Calculated properties

BaScSe3 in C2/m / r2SCAN+rVV10 / elastic constant (C44) 28.3 GPa / elastic constant (C55) 14.8 GPa / elastic constant (C66) 18.2 GPa / elastic constant (C15) -7.9 GPa / elastic constant (C25) 3.6 GPa / elastic constant (C35) 3.8 GPa
Pt2Zn in C2/m / DFT-r2SCAN / resistivity times mean free path along worst axis 14.6 ×10⁻¹⁶ Ω m²
Ba<sub>6</sub>NiAg in P-31c / DFT-r2SCAN / field gradient Vzz (Ba) -6.79 ×10²¹ V/m² / field gradient's asymmetry (Ba) 0.34 / quadrupole coupling size (Ba) 38.7 MHz / highest NQR line (Ba) 19.7 MHz
Fe<sub>6</sub>ZnGe in P-6m2 / DFT-r2SCAN / log moment slope with log volume 0.70 / hydrostatic bulk modulus 144 GPa
Ba2AuGaN in P21/m / r2SCAN+rVV10 / electrons per atom (filled shells, Ba 5p) 5.9 / band centre from the Fermi level (filled shells, Ba 5p) -13.65 eV / electrons per atom (filled shells, Au 5d) 9.7 / band centre from the Fermi level (filled shells, Au 5d) -4.67 eV / electrons per atom (filled shells, Ga 4s) 1.4 / band centre from the Fermi level (filled shells, Ga 4s) -5.84 eV
Sc<sub>6</sub>Rh<sub>5</sub> in Immm / DFT-r2SCAN / electrons per atom (filled shells, Sc 3d) 1.8 / band centre from the Fermi level (filled shells, Sc 3d) -2.29 eV / electrons per atom (filled shells, Rh 4d) 8.4 / band centre from the Fermi level (filled shells, Rh 4d) -2.79 eV
cubic IrZnRa2O6 in Fm-3m, #225 / DFT-r2SCAN / mean spins with what they induce (Ir) 2.82 μB
Y<sub>2</sub>Ir<sub>2</sub>Si<sub>2</sub>C in C2/m / DFT-r2SCAN / elastic constant (C11) 272 GPa / elastic constant (C12) 82.8 GPa / elastic constant (C13) 81.1 GPa / elastic constant (C22) 270 GPa / elastic constant (C23) 117 GPa / elastic constant (C33) 256 GPa
CoNiRh in Imm2 / DFT-r2SCAN / site moments (Co) 2.15 μB / site moments (Ni) 0.88 μB / site moments (Rh) 0.89 μB
K<sub>2</sub>SrNi(NO<sub>2</sub>)<sub>6</sub> in Fm-3 / r2SCAN+U / magnetisation 0.081 T
MnTi<sub>2</sub>O<sub>5</sub> in C2/c / r2SCAN+U / hole mass (at 10° from the normal to the bc plane) 2.3 m_e / hole mass (along b) 3.9 m_e / hole mass (at 10° from c) 4.2 m_e
SrPtAu in Imma / DFT-r2SCAN / plasma frequency 3.52 eV / rms Fermi velocity 6.47 ×10⁵ m/s / resistivity times mean free path 27.0 ×10⁻¹⁶ Ω m² / lowest plasma frequency 3.29 eV / highest plasma frequency 3.72 eV / resistivity times mean free path along best axis 25.0 ×10⁻¹⁶ Ω m²
CrFe<sub>7</sub> in I4/mmm / DFT-r2SCAN / states at the Fermi level per eV per atom of its element (Cr 3d) 0.54 / states at the Fermi level per eV per atom of its element (Fe 3d) 0.38
(NH<sub>4</sub>)<sub>2</sub>NbCl<sub>6</sub> in Fm-3m / r2SCAN+rVV10 / mean electron mass 2.40 electron masses
RuAsP in Pmn21 / DFT-r2SCAN / mean electron mass 0.74 electron masses
Tb<sub>2</sub>Co(SO<sub>4</sub>)<sub>2</sub>(TeO<sub>3</sub>)<sub>2</sub> in P-1 / r2SCAN+U / shear modulus 29.9 GPa / Young's modulus 74.9 GPa / Poisson ratio 0.25 / density 5.31 g/cm³ / hydrostatic bulk modulus 44.6 GPa / universal anisotropy index 1.7
YInTe2 in P3m1 / r2SCAN+rVV10 shifted to the HSE06 gap / theoretical onset above band gap 1.09 eV / onset of direct absorption at 10 per μm 2.28 eV / direct absorption at 589 nm 0.96 per μm / efficiency of an ideal solar cell 0.5 μm thick by direct absorption 7.9 %
PuZrF6 in R-3m / r2SCAN+U / electrons per atom (filled shells, Pu 6d) 0.6 / band centre from the valence band top (filled shells, Pu 6d) -8.72 eV / electrons per atom (filled shells, Pu 5f) 5.9 / band centre from the valence band top (filled shells, Pu 5f) -0.46 eV / electrons per atom (filled shells, Zr 4d) 1.5 / band centre from the valence band top (filled shells, Zr 4d) -9.23 eV
La3InO6 in Cmc21 / DFT-HSE06 / theoretical band gap 4.28 eV
RbInSiO4 in P31c / DFT-r2SCAN / hole mass (in the ab plane) 9.3 m_e / hole mass (along c) 3.5 m_e
LuNbO<sub>4</sub> (lutetium orthoniobate) in C2/m / DFT-r2SCAN / distance to the next valence band 0.01 eV
LiTl<sub>3</sub>Ce<sub>2</sub>S<sub>6</sub> in C2/m / r2SCAN+rVV10 / energy of formation -1.38 eV per atom
Nd<sub>3</sub>ScO<sub>6</sub> in R-3 / DFT-r2SCAN (remark: 4f levels left out) / theoretical least direct gap 4.89 eV
ZrNiIn<sub>2</sub> in Cmcm / DFT-r2SCAN / permittivity at 633 nm (ε1) 2.1 / permittivity at 633 nm (ε2) 20